First-principles data

thermal atomic layer deposition of CoSi2 from sequential pulses of Co(acac)3, SiCl4 and H2 on the Si-terminated CoSi2(111) surface, doses: 10 Pa for 2 s then 100 Pa for 10 s then 100 Pa for 10 s, with 5 s purges, acac: acetylacetonate
functional: a mean-field microkinetic model on optB88-vdW//rev-vdW-DF2 (worse than guessing on published processes)
remark: this model missed its lab check; growth from the precursor alone may be false; the model has no sink for the precursor's carbon, so any that stays limits growth; no growth of CoSi2, with solid SiO2 favoured; that may be false, as this functional puts deposition too far uphill; not yet steady
net Co loading per cycle at T = 200 °C: 0.00 atoms/nm²
net Si loading per cycle at T = 200 °C: 0.00 atoms/nm²
net Co loading per cycle at T = 300 °C: 0.0097 atoms/nm²
net Si loading per cycle at T = 300 °C: 0.0092 atoms/nm²
net Co loading per cycle at T = 400 °C: 0.031 atoms/nm²
net Si loading per cycle at T = 400 °C: 0.031 atoms/nm²

thermal ALD of CoSi on Co/Si-terminated CoSi(100) from Co(acac)3, then Si2H6, doses: 10 Pa for 2 s then 100 Pa for 10 s, with 5 s purges, acac: acetylacetonate
functional: a mean-field microkinetic model on optB88-vdW//rev-vdW-DF2 (worse than guessing on published processes)
remark: this model missed its lab check; the model has no sink for the precursor's carbon, so any that stays limits growth; no growth of CoSi, with solid SiO2 favoured; that may be false, as this functional puts deposition too far uphill
net Co loading per cycle at T = 200 °C: 0.00 atoms/nm²
net Si loading per cycle at T = 200 °C: 0.00 atoms/nm²
net Co loading per cycle at T = 300 °C: 0.00 atoms/nm²
net Si loading per cycle at T = 300 °C: 0.00 atoms/nm²